Calculated properties

With r²SCAN, we obtain for TaP (tantalum phosphide) in #109 (ε$_{biax}$ = +3% in the (100) plane) a reflectance R at λ = 589 nm of 47.26 %, a refractive index at 589 nm of 3.949, a refractive index at 193 nm of 2.423 and an extinction coefficient at 193 nm of 2.508.